Calculations on hexagonal ordered PtCuIn0.5Al0.5 [P-6m2] with PET-OMat-S (machine-learned potential) yield an elastic stiffness constant C11 of 231.7 GPa, an elastic stiffness constant C12 of 159.9 GPa, an elastic stiffness constant C13 of 85.22 GPa, an elastic stiffness constant C33 of 280.6 GPa and an elastic stiffness constant C44 of -26.09 GPa.
Calculations on TlGaAs2 [P4/mmm] with PET-MAD-S 1.6 (machine-learned potential) yield an elastic stiffness constant C11 of 67.52 GPa, an elastic stiffness constant C12 of 35.30 GPa, an elastic stiffness constant C13 of 28.21 GPa, an elastic stiffness constant C33 of 69.95 GPa and an elastic stiffness constant C44 of -22.20 GPa.
Calculations on cubic MnNiAgGe [F-43m] with PET-OMat-S (machine-learned potential) yield an elastic stiffness constant C11 of 96.67 GPa, an elastic stiffness constant C12 of 112.5 GPa and an elastic stiffness constant C44 of 23.93 GPa.
With DFT-PBE, we obtain for CuAl [Pm-3m] (remark: doubtful: the cell is unstable against strain in DFT) an elastic stiffness constant C11 of 96.40 GPa, an elastic stiffness constant C12 of 122.6 GPa and an elastic stiffness constant C44 of 42.27 GPa.
Calculations on trigonal ScLuO3 [P-3m1] with SevenNet-0 (machine-learned potential) yield an elastic stiffness constant C11 of 269.0 GPa, an elastic stiffness constant C12 of 171.1 GPa, an elastic stiffness constant C13 of 124.2 GPa, an elastic stiffness constant C33 of 190.3 GPa and an elastic stiffness constant C44 of 87.01 GPa.
With PET-OMAD-S (machine-learned potential), we obtain for B1-molybdenum mononitride (remark: doubtful: the cell is unstable against strain in DFT) an elastic stiffness constant C11 of 497.0 GPa, an elastic stiffness constant C12 of 163.8 GPa and an elastic stiffness constant C44 of -23.15 GPa.
With MACE-MPA-0 (machine-learned potential), we obtain for Hf2NbTiO8 [P-42m] an elastic stiffness constant C11 of 314.2 GPa, an elastic stiffness constant C12 of 191.1 GPa, an elastic stiffness constant C13 of 134.1 GPa, an elastic stiffness constant C33 of 438.8 GPa and an elastic stiffness constant C44 of -85.97 GPa.
Calculations on δ-TiH2 [Fm-3m] with DFT (LDA) (remark: doubtful: the cell is unstable against strain in DFT) yield an elastic stiffness constant C11 of 141.4 GPa, an elastic stiffness constant C12 of 170.4 GPa and an elastic stiffness constant C44 of -4.73 GPa.
Calculations on tetragonal TlRbH2 [P4/mmm] with PET-OMat-S (machine-learned potential) yield an elastic stiffness constant C11 of 46.82 GPa, an elastic stiffness constant C12 of 4.54 GPa, an elastic stiffness constant C13 of 1.18 GPa, an elastic stiffness constant C33 of 57.00 GPa and an elastic stiffness constant C44 of 0.07 GPa.
Calculations on trigonal AsBNP [P3m1] with PBE+D4 (remark: doubtful: the cell is unstable against strain in DFT) yield an elastic stiffness constant C11 of 102.0 GPa, an elastic stiffness constant C12 of 14.81 GPa, an elastic stiffness constant C13 of 59.18 GPa, an elastic stiffness constant C33 of 78.86 GPa and an elastic stiffness constant C44 of -55.42 GPa.
With PW91, we obtain for cubic Hf3Sn [Fm-3m] (remark: doubtful: the cell is unstable against strain in DFT) an elastic stiffness constant C11 of 88.91 GPa, an elastic stiffness constant C12 of 116.4 GPa and an elastic stiffness constant C44 of 45.58 GPa.
Calculations on rhombohedral Fe3BiO8 [R-3m] with MACE-MPA-0 (machine-learned potential) (remark: doubtful: it relaxed to a cell whose proportions differ from the given one's by over 8%) yield an elastic stiffness constant C11 of 12.63 GPa, an elastic stiffness constant C12 of 125.5 GPa, an elastic stiffness constant C13 of 19.37 GPa, an elastic stiffness constant C33 of 134.6 GPa and an elastic stiffness constant C44 of -10.94 GPa.
Calculations on AgInCl4 [R-3m] with PET-OMat-S+D3(BJ) (machine-learned potential) yield an elastic stiffness constant C11 of 29.31 GPa, an elastic stiffness constant C12 of 36.90 GPa, an elastic stiffness constant C13 of 29.04 GPa, an elastic stiffness constant C33 of 43.44 GPa and an elastic stiffness constant C44 of 17.76 GPa.
Calculations on hexagonal TaWCo6 [P-6m2] with EAM (force field) yield an elastic stiffness constant C11 of 128.1 GPa, an elastic stiffness constant C12 of 387.9 GPa, an elastic stiffness constant C13 of 144.1 GPa, an elastic stiffness constant C33 of 355.1 GPa and an elastic stiffness constant C44 of 47.17 GPa.
With MACE-MPA-0 (machine-learned potential), we obtain for trigonal ordered Sb0.5P1.5Al [P3m1] (remark: doubtful: the cell is unstable against strain in DFT) an elastic stiffness constant C11 of 101.3 GPa, an elastic stiffness constant C12 of 55.64 GPa, an elastic stiffness constant C13 of 27.52 GPa, an elastic stiffness constant C33 of 39.61 GPa and an elastic stiffness constant C44 of -34.74 GPa.
With PET-MAD-S 1.6+D3(BJ) (machine-learned potential), we obtain for rhombohedral SnZn4S3Se2 [R3m] an elastic stiffness constant C11 of 90.35 GPa, an elastic stiffness constant C12 of 41.36 GPa, an elastic stiffness constant C13 of 34.58 GPa, an elastic stiffness constant C33 of 114.0 GPa and an elastic stiffness constant C44 of -18.93 GPa.